Computed values

At the EAM (force field) level, a (0001)-oriented surface of Co-Ni-Cu compound CoNi3Cu2 [#164] (18.2 Å slab) shows a surface energy of 1.87 J/m².